| Formula | Space group | System | Functional | Remark | Electron effective mass [electron masses] | measured |
|---|---|---|---|---|---|---|
| beta-Y2Si2O7 | - | (001) in-plane biaxial strain of +3% | DFT-LDA | - | 0.55 | - |
| rhombohedral perovskite BiAlO3 | - | +2.4% uniaxial deformation along [0001] | vdW-DF2 | - | 0.42 | - |
| SnGe3O8 | Cmmm | - | PBE+D3 | - | 0.21 | - |
| GaPO4 | I-4 | - | PBE+D3 | - | 0.57 | - |
| Al4GaN5 | R3m | +1.6% equibiaxial strain in (0001), other strain components zero | GGA-PBEsol | - | 0.38 | - |
| lonsdaleite (C) | P63/mmc | at 4 GPa | GFN1-xTB (tight binding) | - | 0.51 | C (diamond, Fd-3m) at ambient pressure: electron mass 0.386 m_e (single crystal, conductivity, time-resolved cyclotron resonance) |
| KScAg4O4 | I-4m2 | at 10 GPa | mBJ | - | 0.55 | - |
| NaInO2 | R-3m | -2% uniaxial deformation along [11-20] | GGA-PBEsol | - | 0.27 | - |
| Sr3CaHF7 | Amm2 | - | GGA-PBEsol | - | 1.66 | - |
| cotunnite (PbCl2) | - | (010) in-plane biaxial strain of +2.25% | GGA-PBE | doubtful | 0.93 | - |
| K5Sr2Sb3 | I4/mmm | - | GGA-PBE | - | 0.15 | - |
| NaCuO | I4/mmm | - | GGA-PBEsol | - | 0.59 | - |
| Li4AgCl5 | R-3m | - | GGA-PBE | - | 0.72 | - |
| InGa3Se3S | P3m1 | +1.5% [0001] uniaxial strain, lateral dimensions fixed | DFT-LDA | - | 0.11 | - |
| CuZn2GaS4 | I-42m | +2% uniaxial strain along [001], other dimensions held | PBE+D3(BJ) | - | 0.15 | - |
| CsKSnF6 | P3m1 | - | GGA-PBEsol | - | 0.66 | - |